Within DFT-r2SCAN, InGaP2 (Cm, no. 8) is found to have a θD from elastic constants of 365.2 K.
SnGeSi2O8 (C2, no. 5) was studied in MACE-MPA-0 (machine-learned potential), where its θD from elastic constants equals 355.9 K.
LaThIr6B4 (P6/mmm, no. 191) was studied in DFT-PBEsol, where its θD from elastic constants equals 379.6 K.
Within Stillinger-Weber (force field), ZnHgTe2 (P-4m2, no. 115) is found to have a θD from elastic constants of 164.3 K.